{"compound": "amorphous SiO2 with 4.1 OH per nm²", "system": "band of the antisymmetric C-H stretch of CH2 bonded to C and O (mixed with the antisymmetric C-H stretch of CH3 bonded to C; one mode per cell) at the reacting site after the step O-H* + SiMe3(OEt) → O-SiMe2(OEt)* + CH4, 1.5 nm² cell", "method": "PBEsol", "remark": "not checked against measurements; one small patch, and a learned potential made the glass; the product may have lower forms; rough, from few k-points", "IR intensity per cell summed over both in-plane directions [km/mol]": 0.5}